DFT results

## NiCr₂ZrO₆ (nickel chromium zirconium oxide) (Pca2₁)
r2SCAN+U results
remark: the magnetic order is undecided
magnetic moment per atom: 0.40 Bohr magnetons per atom

## MoSi₂O₇ (P4bm)
r2SCAN+rVV10 results
magnetic moment per atom: 0.00 Bohr magnetons per atom

## Sr3MnO5 (Immm)
r2SCAN+U results
magnetic moment per atom: 0.00 Bohr magnetons per atom

## Gd2Mo3O12 (C2/c)
r²SCAN results
remark: the magnetic order is undecided
magnetic moment per atom: 0.82 Bohr magnetons per atom